Sc6Ir2O (P21/c) by r2SCAN, with a core hole → mean Sc 2p3/2 BE (with core hole) 398.71 eV, ΔE$_B$ of Sc 2p3/2 (max − min over sites) 0.15 eV
Sc$_6$CoTe$_2$ (P$\bar{6}$2m) by r2SCAN, with a core hole → mean Sc 2p3/2 BE (with core hole) 398.30 eV, ΔE$_B$ of Sc 2p3/2 (max − min over sites) 0.29 eV
Sc$_6$FeTe$_2$ (P$\bar{6}$2m) by r2SCAN, with a core hole → mean Sc 2p3/2 BE (with core hole) 398.37 eV, ΔE$_B$ of Sc 2p3/2 (max − min over sites) 0.38 eV